First-principles data

Compound & Symmetry & System & Functional & Remark & Result \\
\hline
monazite LaCrO₄ & - & (011) surface plane, top layer O, then O and LaCr, from the bulk band edges & DFT-HSE06 & - & E_vac − E_VBM 6.6 eV \\
Ba2V2O7 & P-1 & (100) surface, ending in half a plane of O over O & DFT-r2SCAN & - & ESS − EV (filled surface states) 0.49 eV; isotropic part of the surface stress tensor (positive for tension) 0.3 N/m \\
hexagonal La₂O₃ & P3̄m1 & N atom occupying an O lattice site adjacent to an Y atom occupying a La lattice site & DFT-HSE06 & the host may rearrange around N_O–Y_La(+5); N_O–Y_La(+5) may not be converged; shallow levels aren't counted & highest stable charge state 5 e \\
zircon-type LuVO₄ & I4₁/amd & interstitial Lu, at the chemical potential limit most favorable to the defect & r²SCAN with HSE06 band edges & further charges may be stable & charge-state +3 formation energy (EF at the VB maximum) -5.38 eV; charge-state +2 formation energy (EF at the VB maximum) -2.71 eV; charge-state +1 formation energy (EF at the VB maximum) 0.53 eV \\
La₅Pt₂ & C2/c & (001) surface plane, top layer LaPt, then La & DFT-r2SCAN & - & isotropic part of the surface stress tensor (positive for tension) 0.9 N/m \\
La₃NS₃ & Pnma & (100) surface plane, top layer LaS, then S, from the bulk band edges & DFT-HSE06 & - & E_vac − E_CBM 3.0 eV \\
ordered CuIn₀.₅Ga₀.₅O₂ & P3̄m1 & (011̄1) surface plane, top layer a half-occupied layer of Ga, then O & DFT-r2SCAN & - & surface energy γ 1.0 J/m^2 \\
ordered ZnTe₀.₂Se₀.₈ & I4̄m2 & neutral Se vacancy, 4f site (0, 0.5, 0.65), under Se-rich conditions & DFT-r2SCAN & - & defect formation energy 3.8 eV \\
MgZnS2 & Pmc21 & S vacancy, site 2a at 0 0.17 0.39, in the growth that favours it most & r²SCAN with HSE06 band edges & - & charge-state +2 formation energy (EF at the VB maximum) -1.88 eV; charge-state +1 formation energy (EF at the VB maximum) 0.54 eV; charge-state 0 formation energy (EF at the VB maximum) 2.53 eV; charge-state -1 formation energy (EF at the VB maximum) 5.92 eV; charge-state -2 formation energy (EF at the VB maximum) 9.67 eV \\
SI₂O₆ & C2/c & interstitial Li, μi fixed by the host's decomposition phases & r²SCAN+rVV10 with HSE06 band edges & further charges may be stable & charge-state +1 formation energy (EF at the VB maximum) -0.14 eV; charge-state 0 formation energy (EF at the VB maximum) 1.94 eV \\
HfS₂ & R3̄m & interstitial S, at the chemical potential limit most favorable to the defect & r²SCAN+rVV10 with HSE06 band edges & - & charge-state +2 formation energy (EF at the VB maximum) 0.36 eV; charge-state +1 formation energy (EF at the VB maximum) 1.17 eV; charge-state 0 formation energy (EF at the VB maximum) 1.42 eV; charge-state -1 formation energy (EF at the VB maximum) 3.90 eV; charge-state -2 formation energy (EF at the VB maximum) 4.99 eV \\
Mo₆Co₇ & R3̄m & (011̄2) surface plane, top layer Mo₂Co₂, then Co & DFT-r2SCAN & - & work function Φ 4.5 eV \\
LiBeN & P2₁/c & Be vacancy & r²SCAN with HSE06 band edges & - & (2-/-) double acceptor level above the valence band 2.14 eV; (2-/-) double acceptor level below the conduction band 1.76 eV \\
Sc₄Pd₂CuGa & R3̄m & (101̄1) surface plane, top layer Sc, then Cu and, on the other side, top layer Pd, then Sc and Ga & DFT-r2SCAN & - & mean E_surf 1.60 J/m^2; average of the principal surface stresses (mean of both faces, tension positive) 1.0 N/m \\
C & Fd3̄m & P on a lattice site adjacent to interstitial C & DFT-r2SCAN & P_C–C_i(+1) is lower with its parts further apart & pairing energy (P(C)⁺ + Cᵢ⁰ -> (P(C)–Cᵢ)⁺, energy cost of separating the pair) 1.03 eV \\
SiC & P6₃mc & migration of the Al interstitial, 4H, q = +1 & DFT-r2SCAN & - & energy barrier for migration within the (0 0 1) plane 1.25 eV; upper limit of the migration energy for three-dimensional diffusion 1.52 eV \\
Sr2TiO(PO4)2 & Cc & interstitial H & r²SCAN with HSE06 band edges & further charges may be stable & ZPL for capture of a valence-band hole (initial charge state 0) 3.45 eV; lattice relaxation energy for hole capture by the 0 charge state 1.01 eV; ⟨ħω⟩ (h⁺ capture, initial q = 0) 89 meV; lower-bound estimate of the Huang–Rhys parameter S for hole trapping in charge state 0 11.3; classical NMP hole-capture barrier (initial charge state 0) 1.47 eV; peak photon energy emitted if hole capture by the 0 charge state is radiative 2.44 eV \\
ordered Ba₂SiTe₂.₅Se₁.₅ & P1 & (100) surface plane, top layer a half-occupied layer of Se, then Ba₂SiTe₂, from the bulk band edges & r²SCAN+rVV10 & - & E_vac − E_CBM 3.6 eV \\
Ga₇BN₈ & Cm & neutral B vacancy, B-rich chemical potentials & DFT-r2SCAN & - & formation energy without structural relaxation 9.10 eV; total moment difference (final − initial) 3 μ_B \\
YGa₆ & P4/nbm & (201) surface plane, top layer a half-occupied layer of Ga, then a half-occupied layer of Ga and Ga & DFT-r2SCAN & - & outward displacement of the outermost Ga atoms relative to the slab centre -0.78 Å \\
Sr₀.₃₇₅Ca₀.₆₂₅V₃O₇ & Pnma & disordered solid solution & r²SCAN+U & - & mixing energy per atom (ΔE_mix) 2.6 meV per atom; symmetric Margules parameter W 0.124 eV per shared site; net spin magnetic moment per atom 0.00 μB per atom; calculated density 3.68 g/cm3; volume expansion relative to Vegard's rule -0.4 % \\
RbMg₄Mn₆O₁₅ & Im3̄m & (100) surface plane, top layer 4 O, then Mg₄Mn₂ & DFT-r2SCAN & - & work function Φ 4.9 eV \\
Ba4YPt3O12 & C2/m & (010) surface, ending in 2 O over 2 O and Ba4YPt3O4 & DFT-r2SCAN & - & isotropic part of the surface stress tensor (positive for tension) -0.3 N/m \\
Ba₄MnSn₃O₁₂ & Im3̄m & (211) surface plane, top layer a half-occupied layer of O, then Ba₂Sn₂O₂ and, on the other side, top layer a half-occupied layer of O, then Ba₂MnSnO₂ & r²SCAN+U & - & mean E_surf 1.26 J/m^2; ESS − EV (filled surface states) 0.71 eV; average of the principal surface stresses (mean of both faces, tension positive) -0.3 N/m \\
MnGeO₄ & Cmmm & (100) surface plane, top layer O, then MnGeO₂, from the bulk band edges & DFT-HSE06 & - & E_vac − E_CBM 6.9 eV \\
LiTaF₆ & R3̄ & (101̄4) surface plane, top layer a half-occupied layer of F, then a half-occupied layer of F and LiTaF₂, from the bulk band edges & DFT-HSE06 & - & E_vac − E_CBM 3.4 eV \\
CdP₂ & Pna2₁ & O atom occupying a P lattice site, Wyckoff position 4a (0.01, 0.73, 0.15) & r²SCAN with HSE06 band edges & - & emission FWHM at 300 K for electron capture in charge state 0 0.34 eV \\
β-HfMo2O8 & C2/c & interstitial Mo, in the growth that favours it most & r²SCAN with HSE06 band edges & - & charge-state +6 formation energy (EF at the VB maximum) -11.80 eV \\
Al₂O₃ & - & V(Al)-mediated Si(Al) diffusion, corundum, q = -2 & RPA+ on HSE06's orbitals & this method missed its lab check & (0 0 1) in-plane migration barrier 2.46 eV \\
LaSb₃Te₆ & P2₁/m & Mg atom occupying a La lattice site & r²SCAN+rVV10 with HSE06 band edges & - & (-/0) acceptor level above the valence band 0.01 eV; (-/0) acceptor level below the conduction band 0.83 eV \\
RbLaF₄ & Pnma & (100) surface plane, top layer a half-occupied layer of F, then F, from the bulk band edges & DFT-HSE06 & - & E_vac − E_VBM 9.5 eV \\
ZnSe & - & In migration by the interstitial mechanism, zinc-blende, charge +3 & RPA+ on r²SCAN's orbitals & this method missed its lab check & migration energy barrier for 3D percolation 1.76 eV \\